LDA predicts that 1T-hafnium disulphide (-2% [1-100] uniaxial strain) has an average electron effective mass of 0.46 mₑ.
PBE predicts that MgZn2S2Se (P3m1) has an average electron effective mass of 0.17 mₑ.
AM05 predicts that Cs2Ge2Cl5Br (Cmmm) has an average electron effective mass of 0.11 mₑ.
PBE predicts that rhombohedral barium titanium oxide ((0001) plane strained biaxially by +3%) has an average electron effective mass of 2.44 mₑ. When BaTiO3 (P4mm) is measured, the electron mass is 6.5 m_e (n-type).
PBEsol gives Ga2AlP2As (P3m1) (-2.4% biaxial strain in the (0001) plane) an average electron effective mass of 0.34 mₑ.
PBEsol gives Ba2PbP2 (Cmc21) (remark: doubtful: the gap is so narrow that the bands may be inverted) an average electron effective mass of 0.35 mₑ.
PBEsol gives Cd3ZnS3Se (Pm) (+2.25% strain along [010], no Poisson relaxation) an average electron effective mass of 0.11 mₑ.
PBE predicts that Sr2HfTiO6 (Fm-3m) ((001) plane strained biaxially by +0.8%) has an average electron effective mass of 0.67 mₑ.
PBE predicts that ScIn2AlO6 (Cm) (-0.5% [100] uniaxial strain) has an average electron effective mass of 0.31 mₑ.
PBEsol predicts that SnMgO2 (P21/m) ((001) plane strained biaxially by -0.5%) has an average electron effective mass of 0.63 mₑ.
PBE predicts that BaZnPF (P4/nmm) has an average electron effective mass of 0.24 mₑ.
LAK gives AlGaPAs (Pmc21) (+1.2% shear, axes [001] and [010]) (remark: doubtful) an average electron effective mass of 0.31 mₑ.
vdW-DF-C09 predicts that KNbO3 (Pm-3m) has an average electron effective mass of 0.37 mₑ.
r²SCAN predicts that nickel thiophosphate (C2/m) ((001) plane strained biaxially by -0.5%) (remark: doubtful) has an average electron effective mass of 1.76 mₑ.
r²SCAN predicts that PdF2-type magnesium difluoride has an average electron effective mass of 0.51 mₑ.
PBE predicts that Mg2SSe (R-3m) has an average electron effective mass of 0.31 mₑ.
PBE+D3(BJ) predicts that Na6S5O (P31m) has an average electron effective mass of 0.35 mₑ.
PBEsol predicts that YSc3GaN5 (I4mm) (lattice fixed to that of YSc3InN5) (remark: doubtful: the gap is so narrow that the bands may be inverted) has an average electron effective mass of 0.20 mₑ.
PBE predicts that Hf2ZrTiO8 (Cm) has an average electron effective mass of 1.07 mₑ.
PBE gives MgZn3O4 (P3m1) (-3% biaxial strain in the (0001) plane) an average electron effective mass of 0.21 mₑ.
PBEsol gives CsLaO2 (P63/mmc) an average electron effective mass of 0.53 mₑ.
PBE predicts that Y3TaO7 (C2221) has an average electron effective mass of 1.14 mₑ.
PBEsol predicts that YScAl2O6 (P21/c) has an average electron effective mass of 0.47 mₑ.
PBEsol predicts that BST 50/50 (P4/mmm) (-1.6% [110] uniaxial strain) has an average electron effective mass of 0.55 mₑ.